Sb<sub>2</sub>Se<sub>2</sub>Te (space group R-3m) (+2% [11-20] uniaxial strain) was studied in MACE-MPA-0+D3(BJ) (machine-learned potential), where its energy relative to the unstrained cell equals 1.289 meV/atom and its uniaxial stress, positive in tension equals 0.739 GPa.
cubic inverse perovskite Ca<sub>3</sub>GeO (+3% (001) biaxial strain) was studied in SCAN, where its energy relative to the unstrained cell equals 18.24 meV/atom and its mean in-plane stress, positive in tension equals 4.186 GPa.